Calculated properties

tetragonal Au₂CuSn (space group P4/mmm, tetragonal)
functional: PET-OMat-S (machine-learned potential)
remark: without LO-TO splitting
highest optical phonon frequency at Γ: 134 cm^-1